Computed values

crystal  space group  functional  remark  E_mix (ref. MgCd3O4 and MgZn3O4, both Pmmm) [meV/atom]
MgZn2CdO4 (magnesium zinc cadmium oxide)  Pmmm, No. 47  SevenNet-0 (machine-learned potential)  doubtful: the cell and its end members may not have kept one structure  26.07